Calculated properties

formula; space group; theory; remark; result
Nb-Ni-Mg compound NbNi₂Mg; P4/mmm, no. 123; SevenNet-0 (machine-learned potential); -; "shear modulus (VRH average) 37.16 GPa; polycrystalline Young's modulus (Hill) 103.6 GPa; C11 202.2 GPa; C12 130.4 GPa; C13 150.8 GPa; C33 203.2 GPa"
V-Ru-Rh-Pt compound VRuRhPt; Pmmm, no. 47; PET-OMAD-S (machine-learned potential); -; "shear modulus (VRH average) 174.1 GPa; polycrystalline Young's modulus (Hill) 431.6 GPa; Poisson's ratio (Voigt–Reuss–Hill average) 0.239; longitudinal wave speed cL in a polycrystal 6.068 km s⁻¹; transverse sound velocity vt of the polycrystalline aggregate 3.552 km s⁻¹; Debye temperature derived from elastic moduli 492.0 K"
HgCd₃S₂Se₂; R3m, no. 160; Stillinger-Weber (force field); -; "shear modulus (VRH average) 31.90 GPa; polycrystalline Young's modulus (Hill) 80.72 GPa; C11 102.5 GPa; C12 35.45 GPa; C13 33.14 GPa; C33 107.3 GPa"
Au-Ag-Sn compound Au₂AgSn₂; P3m1, no. 156; PET-OMat-S (machine-learned potential); -; "shear modulus (VRH average) 3.42 GPa; polycrystalline Young's modulus (Hill) 10.08 GPa; C11 73.28 GPa; C12 63.61 GPa; C13 58.50 GPa; C33 66.89 GPa"
Ba-Ca-Bi compound Ba₂CaBi₂; P3̄m1, no. 164; PBEsol; -; "shear modulus (VRH average) 9.22 GPa; polycrystalline Young's modulus (Hill) 24.83 GPa; C11 40.12 GPa; C12 25.34 GPa; C13 16.69 GPa; C33 44.31 GPa"
calcium mercury fluoride (CaHg₃F₈); Pm3̄m, no. 221; PET-MAD-S 1.6 (machine-learned potential); -; "shear modulus (VRH average) 25.28 GPa; polycrystalline Young's modulus (Hill) 69.81 GPa; highest Gamma-point phonon wavenumber of the calculated cell 378.5 cm-1; enthalpy of mixing ΔH_mix from the Fm3̄m end members CaF₂ and HgF₂ -3.024 meV per atom; Poisson's ratio (Voigt–Reuss–Hill average) 0.381; longitudinal wave speed cL in a polycrystal 4.102 km s⁻¹"
calcium zinc germanide (CaZn₂Ge₂); C2/m, no. 12; MACE-MPA-0 (machine-learned potential); doubtful; "shear modulus (VRH average) 23.13 GPa; polycrystalline Young's modulus (Hill) 61.38 GPa; Poisson's ratio (Voigt–Reuss–Hill average) 0.327; longitudinal wave speed cL in a polycrystal 4.101 km s⁻¹; transverse sound velocity vt of the polycrystalline aggregate 2.079 km s⁻¹; Debye temperature derived from elastic moduli 257.2 K"
Cd3Mg2S4Te; R3m; PET-OMat-S+D3(BJ) (machine-learned potential); -; "shear modulus (VRH average) 15.44 GPa; polycrystalline Young's modulus (Hill) 42.21 GPa; C11 78.28 GPa; C12 41.47 GPa; C13 37.57 GPa; C33 84.99 GPa"
SnNb₄C₂P; P6̄m2, no. 187; PET-MAD-S 1.6 (machine-learned potential); -; "shear modulus (VRH average) 83.34 GPa; polycrystalline Young's modulus (Hill) 212.7 GPa; C11 259.5 GPa; C12 97.50 GPa; C13 117.4 GPa; C33 243.2 GPa"
Y-Ti-Rh compound YTi₂Rh₃; P4/mmm, no. 123; PBEsol; -; "shear modulus (VRH average) 53.60 GPa; polycrystalline Young's modulus (Hill) 144.7 GPa; C11 231.8 GPa; C12 119.2 GPa; C13 120.3 GPa; C33 267.0 GPa"
Ru-Rh-Al compound RuRh₂Al₄; Cmmm, no. 65; PET-OMat-S (machine-learned potential); -; "shear modulus (VRH average) 79.31 GPa; polycrystalline Young's modulus (Hill) 203.7 GPa; Poisson's ratio (Voigt–Reuss–Hill average) 0.284; longitudinal wave speed cL in a polycrystal 6.334 km s⁻¹; transverse sound velocity vt of the polycrystalline aggregate 3.477 km s⁻¹; Debye temperature derived from elastic moduli 467.9 K"
rubidium tantalum selenide (RbTaSe₂); P6̄m2, no. 187; PET-OMat-S+D3(BJ) (machine-learned potential); -; "shear modulus (VRH average) 42.02 GPa; polycrystalline Young's modulus (Hill) 104.1 GPa; C11 125.3 GPa; C12 47.52 GPa; C13 31.07 GPa; C33 128.5 GPa"
ScLuB₂O₆; R3̄, no. 148; PBEsol; -; "shear modulus (VRH average) 72.73 GPa; polycrystalline Young's modulus (Hill) 190.1 GPa; highest Gamma-point phonon wavenumber of the calculated cell 1224 cm-1; enthalpy of mixing ΔH_mix from the R3̄c end members LuBO₃ and ScBO₃ -2.017 meV per atom; Poisson's ratio (Voigt–Reuss–Hill average) 0.307; longitudinal wave speed cL in a polycrystal 7.021 km s⁻¹"
Hg4SSe3; P-4m2; Stillinger-Weber (force field); -; "shear modulus (VRH average) 19.96 GPa; polycrystalline Young's modulus (Hill) 53.46 GPa; C11 84.55 GPa; C12 36.18 GPa; C13 45.27 GPa; C33 75.13 GPa"
ordered AlP₀.₇₅As₀.₂₅; Pmm2, no. 25; PBEsol; -; "shear modulus (VRH average) 44.11 GPa; polycrystalline Young's modulus (Hill) 112.4 GPa; Poisson's ratio (Voigt–Reuss–Hill average) 0.274; Vickers hardness HV from an empirical formula 6.661 GPa; longitudinal wave speed cL in a polycrystal 7.219 km s⁻¹"
MoW2Mn6Pt3; C2/m; MACE-MPA-0 (machine-learned potential); -; "shear modulus (VRH average) 91.80 GPa; polycrystalline Young's modulus (Hill) 235.2 GPa; highest Gamma-point phonon wavenumber of the calculated cell 248.1 cm-1; enthalpy of mixing ΔH_mix from the P4/mmm end members MoMn₂Pt and WMn₂Pt 3.310 meV per atom; Poisson's ratio (Voigt–Reuss–Hill average) 0.281; longitudinal wave speed cL in a polycrystal 4.694 km s⁻¹"